Calculated properties

Calculations on the band of the symmetric N-H stretch of weakly hydrogen-bonded NH2 bonded to Si (4 modes per cell) at the reacting site after the step N-H* + MoF6 → N-MoF5* + HF on β-Si3N4(0001) with 6.0 NH2 and 6.0 NH per nm² (1.5 nm² cell) with r²SCAN+rVV10 (remark: such values missed their lab check in r2SCAN+rVV10; the product may have lower forms; rough for a hydrogen-bonded group) yield a ν$_{anh}$ (Morse estimate) of 3363 1/cm.
Calculations on the band of the O-H stretch of hydrogen-bonded OH bonded to two Hf (the 2nd highest in wavenumber of 3 such; one mode per cell) at the reacting site after the step (O)2HfCl2* + H2O → (O)2HfCl(OH)* + HCl (earlier: HfCl4 binds at O-H and loses Cl as HCl, then the grafted group loses Cl as HCl to another O-H) on hydroxyl-terminated monoclinic HfO$_{2}$($\bar{1}$11) with 2.3 terminal and 2.3 bridged OH per nm² (1.3 nm² per periodic cell) with r²SCAN+rVV10 (remark: such values missed their lab check in r2SCAN+rVV10; the product may have lower forms; rough for a hydrogen-bonded group) yield a ν$_{anh}$ (Morse estimate) of 2860 1/cm.